Simulation summary

Q: What does r²SCAN give for a (1 0 1) slab of Tc4N (P2/m, No. 10)?
A: The surface energy is 2.29 J/m2.

Q: What does r²SCAN give for the (112) surface of NaLiSrSiO4 (I-4)?
A: The surface energy is 0.97 J/m2.

Task: estimate the r²SCAN result for a (1 0 1) slab of MgPd2 (I4/mmm, No. 139).
Answer: surface energy 1.48 J/m2

Task: estimate the r²SCAN result for a (01-12) slab of CsK2YNb2O8 (P-3, No. 147).
Answer: surface energy 0.47 J/m2

Q: What does r²SCAN give for the (010) surface of ThNi2RuBe2 (Cmmm) (no spin)?
A: The surface energy is 2.19 J/m2.

Task: estimate the r²SCAN result for a (1 0 0) slab of tetragonal perovskite strontium tantalum oxynitride.
Answer: surface energy 1.31 J/m2

Q: What does r²SCAN give for the (112) surface of Zr3ReOsSi2 (I41md)?
A: The surface energy is 1.56 J/m2.

Task: estimate the r²SCAN result for the (112) surface of Zr3P (I-4).
Answer: surface energy 1.86 J/m2

Task: estimate the r²SCAN result for a (1 0 0) slab of Mg2Zn2InNS4 (Pca2_1, No. 29).
Answer: surface energy 0.62 J/m2

Task: estimate the r²SCAN result for a (1 2 0) slab of CdIn2GeN4 (Pmn2_1, No. 31).
Answer: surface energy 1.48 J/m2

Q: What does r²SCAN give for a (20-21) slab of Ta3Re2CoSi2B (P-62m, No. 189)?
A: The surface energy is 2.76 J/m2.

Q: What does r²SCAN give for the (30-31) surface of Y3Ni2RuAl3 (P-62m) (no spin)?
A: The surface energy is 1.49 J/m2.

Q: What does LDA give for a (1 3 1) slab of PaNi2OsBe2 (Cmmm, No. 65) (ISPIN = 1)?
A: The surface energy is 2.54 J/m2.

Task: estimate the r²SCAN result for a (0 2 1) slab of Co3Ni (Pmma, No. 51).
Answer: surface energy 2.42 J/m2

Task: estimate the r²SCAN result for a (1 0 0) slab of Ca3MgHf3ZrO12 (P4_1, No. 76).
Answer: surface energy 1.30 J/m2

Q: What does r²SCAN give for a (1 0 0) slab of ZnCr5Se8 (F-43m, No. 216)?
A: The surface energy is 0.66 J/m2.